Computed values

## Sr5Sb2OTe (P4/mmm)
PBEsol results
elastic Debye temperature: 240.1 K

## La2AlSn (Amm2)
r²SCAN results
density: 5.650 g/cm³
mean distance to the nearest neighbour: 3.073 Å
lattice constant a: 4.373 Å
lattice constant b: 4.775 Å
lattice constant c: 11.92 Å
mean distance from the Sn site to its 2 nearest neighbours: 2.814 Å